Simulation summary

compound, symmetry, case, theory, result, measured
MnW6ReSe16, Amm2, -, r2SCAN+rVV10, density ρ 8.73 g/cm3; energy above the convex hull of competing phases 69 meV/atom; E_coh per atom 4.91 eV/atom; DOS(E_F) 0.14 per eV per atom, -
monoclinic Sn2(BF4)F3, "C2/m, No. 12", without spin polarization, r2SCAN+rVV10, density ρ 4.20 g/cm3; E_coh per atom 4.67 eV/atom, -
rhombohedral Sr2Pt6Si, "R-3m, No. 166", -, DFT-r2SCAN, density ρ 13.68 g/cm3; energy above the convex hull of competing phases 60 meV/atom; E_coh per atom 5.53 eV/atom; DOS(E_F) 0.33 per eV per atom, -
rhombohedral LuZn3AuO5, "R3m, No. 160", -, DFT-r2SCAN, density ρ 8.15 g/cm3; energy above the convex hull of competing phases 36 meV/atom; E_coh per atom 4.57 eV/atom, -
HgTe, F-43m, -, r2SCAN+rVV10, density ρ 7.84 g/cm3; energy above the convex hull of competing phases -157 meV/atom; E_coh per atom 1.78 eV/atom; DOS(E_F) 0.00 per eV per atom, "density = 8.07 g/cm³ (coloradoite, natural mineral, specific gravity), cohesive energy = 295 kJ/mol (heats of formation)"
orthorhombic Sc6Ge7Br, "Cmcm, No. 63", -, r2SCAN+rVV10, density ρ 5.29 g/cm3; energy above the convex hull of competing phases 41 meV/atom; E_coh per atom 4.83 eV/atom, -
monoclinic KAgMgSnO4, "P2_1/m, No. 11", -, DFT-r2SCAN, density ρ 5.50 g/cm3; E_coh per atom 4.30 eV/atom, -
tetragonal Hf2Si2TeSe, "P4mm, No. 99", -, r2SCAN+rVV10, density ρ 8.50 g/cm3; energy above the convex hull of competing phases 10 meV/atom; E_coh per atom 5.66 eV/atom; DOS(E_F) 0.13 per eV per atom, -
Li2HgSiO4, Pc, -, DFT-r2SCAN, density ρ 5.57 g/cm3; energy above the convex hull of competing phases 36 meV/atom; E_coh per atom 4.57 eV/atom, -
orthorhombic BiNb3O10, "Fddd, No. 70", -, DFT-r2SCAN, density ρ 5.62 g/cm3; energy above the convex hull of competing phases 208 meV/atom; E_coh per atom 5.80 eV/atom, -
tetragonal Ir2GaAl, "P4/mmm, No. 123", -, DFT-r2SCAN, density ρ 14.65 g/cm3; energy above the convex hull of competing phases 16 meV/atom; E_coh per atom 5.89 eV/atom; DOS(E_F) 0.35 per eV per atom, -
orthorhombic W5ReSi12, "Cmmm, No. 65", -, DFT-r2SCAN, density ρ 9.97 g/cm3; energy above the convex hull of competing phases 23 meV/atom; E_coh per atom 6.05 eV/atom; DOS(E_F) 0.19 per eV per atom, -
trigonal Zn(OH)2, "P-3m1, No. 164", -, r2SCAN+rVV10, density ρ 4.18 g/cm3; energy above the convex hull of competing phases 16 meV/atom; E_coh per atom 3.70 eV/atom, "density = 4 g/cm³ (CdI2 type (C6), high-pressure form, powder, synthesised above 120 kbar at 400 C)"
Ba3PS, P3m1, -, r2SCAN+rVV10, density ρ 3.76 g/cm3; energy above the convex hull of competing phases 95 meV/atom; E_coh per atom 4.20 eV/atom; DOS(E_F) 0.14 per eV per atom, -
LiSrCaMg2ScN4, P21/m, -, DFT-r2SCAN, density ρ 3.42 g/cm3; energy above the convex hull of competing phases 36 meV/atom; E_coh per atom 4.28 eV/atom, -
cubic BiPtSe, "P2_13, No. 198", -, DFT-PBEsol, density ρ 11.99 g/cm3; DOS(E_F) 0.46 per eV per atom, -